Q: What does r2SCAN meta-GGA give for an interstitial iron atom (Fe_i) in rhombohedral aluminum trifluoride (remark: the guest may have taken a host atom's site; this charge state isn't settled)?
A: The nearest-neighbour Fe–F distance, charge state +3 is 1.84 angstrom.